Computed values

Compound & Symmetry & System & Theory & ΔE_sub [eV] \\
\hline
Sn3PO4F3 & P1 & S substituting for O (1-fold site), 1 in 12 & r2SCAN & 3.0 \\